Calculated properties

Q: What does r²SCAN0, of the electrons alone, at long wavelengths give for Sr3Nd4O9 in Cc?
A: The birefringence magnitude is 0.029 and the n is 1.950.

Q: What does DFT-r2SCAN give for Al₂GeS in I-42d, #122 (temperature: 600, carriers: holes, doping: 19)?
A: The longitudinal elastic constant supplied to AMSET is 120 GPa.

Task: estimate the DFT-r2SCAN result for Ge₃P₄ in P-43m, #215.
Answer: atomic volume 20.4 Å^3/atom

Q: What does DFT-HSE06 give for SrMg₂Sb₂ in P-3m1, #164?
A: The formation energy is -0.90 eV per atom.

Task: estimate the r²SCAN, with independent particles result for SrZnSb₂ in Pnma, #62.
Answer: imaginary part of the film's refractive index at 365 nm 2.65 and film RI at 365 nm 3.00

Task: estimate the DFT-r2SCAN result for BaMg₂S₃ in Immm, #71.
Answer: atomic volume 23.1 Å^3/atom

Task: estimate the DFT-r2SCAN result for Pd₂AsTe in P-6m2, #187.
Answer: formation energy -0.29 eV per atom

Q: What does r²SCAN+U give for K₂LiCuF₆ in Fm-3m, #225?
A: The calculated band gap Eg is 1.96 eV.

Task: estimate the DFT-r2SCAN result for the (110) surface of Y2Mn2O7 in Fd-3m (remark: may be polar).
Answer: E_surf 1.57 J/m2

Q: What does r²SCAN+U give for Fe₁₃O₁₅ in P-1, #2 (remark: without scattering by spins)?
A: The r2SCAN+U phonon thermal conductivity in the a direction at 300 K from Boltzmann transport theory is 4.05 W/m·K, the b-axis lattice thermal conductivity κl at T = 300 K from Boltzmann transport theory at the r²SCAN+U level is 3.51 W/m·K, the c-axis lattice thermal conductivity at 300 K from the Boltzmann transport equation with r2SCAN+U is 3.56 W/m·K, the largest principal value of the r2SCAN+U BTE lattice thermal conductivity tensor at 300 K is 4.16 W/m·K and the r2SCAN+U BTE mean phonon thermal conductivity at 300 K neglecting phonon-isotope scattering is 3.69 W/m·K.

Q: What does DFT-HSE06 give for CdInAsS in R3m?
A: The formation energy is -0.54 eV per atom.

Task: estimate the Boltzmann equation in the hybrid HSE06 result for SrMg₂O₃ in Immm, #71.
Answer: off-diagonal fraction κOD/κL at 300 K from phonon Boltzmann transport at the HSE06 level 3.62 %, ratio of maximum to minimum directional lattice thermal conductivity at 300 K from the Boltzmann transport equation with HSE06 1.46, lattice thermal conductivity along the least conductive direction at 300 K (BTE, HSE06) 8.67 W/m·K, mean ratio of phonon linewidth to phonon frequency at 300 K from the Boltzmann equation with HSE06 force constants 2.17 %, average κL at 300 K (HSE06, BTE) 10.29 W/m·K and average lattice thermal conductivity at 300 K for a grain size of 20 nm (HSE06) 5.4 W/m·K